Calculated properties

[PBEsol] InN (P6₃/mmc, No. 194) (remark: doubtful): modulus of rigidity (Hill average) = 41.47 GPa, Young's modulus (Voigt–Reuss–Hill average) = 114.8 GPa, ν_H = 0.385
[PBEsol] ordered Sn₀.₂₅Si₀.₇₅O₂ (C2/m, No. 12): atomic volume = 8.8 Å³ per atom